DFT results

Ruddlesden-Popper Sr4Ti3O10 with 1 Al for Ti and 1 Nb for Ti in 2 formula units, lowest arrangement found, stress-free, space group Cmmm, the ideal Ruddlesden-Popper cell's axes a ≤ b, single domain at 0 K and fixed strain | r2SCAN+rVV10 with PBEsol's Born charges and ε∞ (remark: this method missed its lab check) | orientationally averaged static dielectric constant: 62.5 | static dielectric constant along a: 80.6 | static relative permittivity along the b axis: 80.6 | ε_c(0): 26.3
monoclinic (P21/c) HfO2 with Al on 6.25% of the cation sites and compensating vacancies on 1.56% of the O sites, clamped to the polar phase's (111) plane at -1% biaxial strain, in its own lowest orientation, one quasi-random Hf30Al2O63 cell | r2SCAN+rVV10 (remark: not checked against measurements; the monoclinic phase is strongly distorted) | mean strain-clamped static permittivity, electronic plus ionic: 22.6 | strain-clamped static permittivity along the film normal, long axis at ~55° and twofold axis at ~55° to the normal, normal within its acute angle: 21.1 | direction-averaged optical permittivity: 4.49 | ε_min^S (static, smallest principal value): 15.3 | intermediate principal value of the clamped static dielectric tensor: 22.4 | largest principal static dielectric constant at fixed strain: 30.2